With vdW-DF, we obtain for LiCa2PSe (P4/mmm) a volume of 27.1 Å³ per atom.

Calculations on orthorhombic BaNi$_2$Si (#59) with DFT (PBEsol) (remark: without LO-TO splitting) yield a highest zone-center phonon frequency of 394 cm⁻¹.

With DFT-LDA, we obtain for monoclinic ordered TiAsTe$_{0.25}$Se$_{0.75}$ (#5) a density of states within about 0.4 eV of the Fermi level of 0.240 states/eV per atom.

Calculations on monoclinic ordered MgTe$_{0.75}$S$_{0.25}$ (#8) with SCAN+rVV10 yield a volume of 30.2 Å³ per atom.

Calculations on cubic HfRuTe (#216) with WC (remark: doubtful: the gap is so narrow that the bands may be inverted) yield a hole mass (harmonic mean over directions) of 0.281 m_e.

With r²SCAN+rVV10, we obtain for monoclinic MnPd$_2$ (#12) (remark: not the ground state) a theoretical band gap of 0.00 eV.

Calculations on tetragonal magnesium monosulfide (#136) with DFT-LDA yield a theoretical smallest direct gap of 3.289 eV.

Calculations on cubic LiZrRuP (#216) with PET-OMAD-S (machine-learned potential) yield a bulk modulus of 156 GPa.